Calculated properties

compound	symmetry	functional	result	lab value
trigonal TiSi3O8	P3_221	DFT (r2SCAN)	formation energy from the elements -3.05 eV per atom	-
cubic Sr2MnCrO6	Fm-3m	r2SCAN+U	formation energy from the elements -2.57 eV per atom	-
monoclinic Li4EuNbN4	P2/m	DFT (r2SCAN)	maximum local moment m_max 6.05 μB; magnetisation μ_0M 0.00 T; energy advantage of parallel spin alignment over the best alternative arrangement -1 meV per magnetic atom	-
triclinic NaMn(OH)4	P-1	r2SCAN+rVV10	magnetic moment per atom 0.00 μB/atom	-
tetragonal RbTlTe	P4/nmm	r2SCAN+rVV10	theoretical density 5.70 g/cm³; cohesive energy 2.65 eV per atom	-
Cs4Ba3Mg10P10	Immm	LAK	theoretical density 3.38 g/cm³; energy relative to the most stable decomposition products 37 meV atom⁻¹	-
trigonal Li3Y2As2P	P-3m1	hybrid DFT (HSE06)	calculated E_g 0.13 eV	-
CaMg2N2	P-3m1	a fit to the RPA's screening (on r2SCAN's bands)	inverse screening length 1.32 Å⁻¹	-
orthorhombic Cs2GaH3	Cmcm	HSEsol	formation energy from the elements -0.25 eV per atom	-
tetragonal KFeCl4	I4_1/a	r2SCAN+rVV10	formation energy from the elements -1.59 eV per atom	-
hexagonal Lu3RhAg2Sn3	P-62m	DFT (r2SCAN)	formation energy from the elements -0.64 eV per atom	-
monoclinic Ca2ZnGe	P2_1/m	DFT (r2SCAN)	theoretical density 3.63 g/cm³; energy relative to the most stable decomposition products 32 meV atom⁻¹; cohesive energy 2.94 eV per atom; Fermi-level density of states 0.07 per eV per atom	-
PaSb2	P4/nmm	r2SCAN+rVV10	modulus of rigidity 46 GPa; Young's modulus 119 GPa	-
Cu2S	P-1	hybrid DFT (HSE06)	calculated minimum vertical gap between the valence and conduction bands 1.64 eV	Cu2S (γ): smallest direct gap = 1.83 eV (film, 300 K, transmission and reflection)
ZnBe5O6	Pmn21	DFT (r2SCAN)	theoretical density 3.79 g/cm³; cohesive energy 5.84 eV per atom	-
trigonal YAuTe2	P3m1	hybrid DFT (HSE06)	calculated E_g 1.07 eV	-